Calculated properties

At the PET-OMAD-S (machine-learned potential) level, the (0001) surface of Rh2In3 (P-3m1) (16.4 Å film) shows a γ_surf of 1.10 J m-2. At the GGA-PBEsol level, a Zn substitutional on Sn (Zn_Sn) in TiCoSn (Pnma) (1 of 8 replaced) (remark: doubtful: the average over energy may be far from the value at the Fermi level itself, and can even change the other way) shows a mean density of states in a window of roughly ±0.4 eV centred on E_F of 0.588 states/eV per atom. According to r²SCAN, neutral Ni on the Pt site (Ni_Pt) in PtNi5Al6 (P4/mmm) (48-atom simulation cell) has a mean radial shift ⟨Δr⟩ of the defect's first neighbours (negative if inward) of -0.043 Å and a largest displacement of a host atom of 0.084 Å. At the DFT-LDA level, Sn substituting for Bi in Ca2AlBiO6 (P21/c) (1 in 4) shows a total spin magnetic moment of the cell of 0.990 μ_B and a maximum local spin moment of 0.134 μ_B. According to r²SCAN, a (100)-oriented surface of MgSc2Pt2 (P4/mbm) (7.5 Å thin film) has an average distance from each atom to its closest neighbor of 2.674 Å, a slab thickness between the outermost nuclei of 6.058 Å and a minimum interatomic distance of 2.649 Å. According to BEEF-vdW, Co2PtNi6 (C2/m) has a mean density of states in a window of roughly ±0.4 eV centred on E_F of 1.278 states/eV per atom, a spin polarisation in the vicinity of the Fermi level of -68.05 % and a maximum local spin moment of 1.750 μ_B. At the GGA-PBEsol level, a (10-11)-oriented surface of MgBe2N2 (P-3m1) (11.4 Å thin film) shows a γ_surf of 1.24 J m-2. According to HSEsol, the (001) surface of CsAlSe2 (C2/c) (16.6 Å film) has a calculated lowest direct bandgap of 3.446 eV. At the GGA-PBEsol level, Nb2VIr5 (Amm2) shows an enthalpy of mixing ΔH_mix from the Amm2 end members V3Ir5 and Nb3Ir5 of -23.96 meV atom⁻¹, a ν_VRH of 0.276, a polycrystalline longitudinal sound velocity of 5.563 km/s, a transverse elastic wave velocity in the polycrystal of 3.095 km/s and an elastic-constant Debye temperature T_D of 419.9 K. At the DFT-LDA level, the (101) surface of ZnAl2Se4 (I-42m) (14.6 Å film) shows a VBM depth below vacuum of 6.18 eV. According to HSE, a Ge substitutional on Co (Ge_Co) in a sheet of CoAlCl6 (1 of 4 replaced) (remark: doubtful) has a VBM depth below vacuum of 7.46 eV. At the HSE level, V substituting for Mn in TiMo2Mn (F-43m) (1 in 8) shows a mean density of states in a window of roughly ±0.4 eV centred on E_F of 0.597 states/eV per atom.